With r2SCAN+rVV10, we obtain for C4H10I3NOPb (space group P212121) a distance to the convex hull of 119 meV/atom, an energy of cohesion of 3.83 eV per atom, a density of 3.87 g/cm3 and a DFT+SOC formation energy of -0.351 eV per atom.
Calculations on K3GaS3 (space group P21/c, #14) with r2SCAN+rVV10 yield a VB1–VB2 splitting of 0.00 eV.
With r²SCAN, we obtain for BaMgZn2Ga (space group Imm2, #44) a ħω_p (intraband, unscreened) of 4.44 eV, a lowest bare plasma energy over all polarisations of 4.05 eV, a lowest plasmon energy ħω_pl of 10.77 eV, a plasmonic figure of merit −ε′/ε″ at 633 nm of 0.07, a solar energy absorption of an opaque layer of 40 % and a VLT (10 nm film) of 24 %.
With r²SCAN, we obtain for Ca4PtSn3 (space group Pmm2, #25) a DOS at the Fermi level of 0.56 per eV per atom.
Calculations on Sc5PdAl4 (space group P4/mmm, #123) with r²SCAN yield a reflectance (λ = 450 nm) of 53 %, a reflectance (λ = 550 nm) of 57 %, a reflectance (λ = 633 nm) of 59 % and a reflectance (λ = 650 nm) of 59 %.
Calculations on KSn2Se4 (space group Cm, #8) with r2SCAN+rVV10 yield an electron effective mass for density of states calculations of 0.88 m0, an effective density of states for electrons at room temperature of 2.1e+19 per cm³, an energy difference between the first and second conduction bands of 0.52 eV, a valence-band hole effective mass of 3.0 m0, a valence-band density-of-states effective mass of 5.0 m0 and a Nv at room temperature of 2.8e+20 per cm³.
Calculations on Ca2CoNi3Ge4 (space group P-4m2, #115) with r2SCAN + spin-orbit coupling yield an orbital moment μL of Co for spins parallel to the c axis of 0.054 μ_B and an orbital moment per Co atom (M ∥ a) of 0.062 μ_B.
With r2SCAN + spin-orbit coupling, we obtain for Ca2CdAs2 (space group Cmc21) a valence-band ΔSO of 0.24 eV, a SOC-induced valence-band spin splitting of 0.00 meV, a valence-band spin-splitting constant of 0.15 eV Å and an energy separation of the spin-split conduction bands of 0.00 meV.